Simulation summary

r2SCAN run on amorphous InGaZnO4 (cooled at 270 K/ps), O atom (bonded to 2 In and 2 Zn; to 3 In and 1 Zn without the defect; 3.48 Å from the defect) at interstitial H (charge -1; as a hydroxyl; nearest metals Zn at 2.6 Å, Zn at 2.7 Å, Zn at 2.8 Å, In at 2.9 Å and In at 3.3 Å) (remark: such values missed their lab check; a learned potential made the glass; metals trap two of the electrons, and in HSE06 such forms are almost never as stable as charge +1; includes a lasting rearrangement of the glass) finished: ¹⁷O quadrupole coupling constant (C_Q) = -2.50 MHz, quadrupole asymmetry parameter η = 0.33